First-principles data

compound  system  method  remark  log10 of the rate constant of desorption of the gaseous product in s⁻¹ (250 °C)
methylated amorphous SiO2 (a model of SiOCH), with 2.8 Si-CH3 and 1.4 OH per nm², carrying the product of O-H* + Ru(cymene)(chd) → O-Ru(cymene)(chd·H)*  reaction Ru(cymene)(chd·H)* + H2 → RuH(cymene)* + chd·H2, A = 1.45 nm², P = 10 Pa  transition-state theory on optB88-vdW//r2SCAN+rVV10  not checked against measurements; one patch of a glass that a learned potential made; the slab may have a lower form  12.2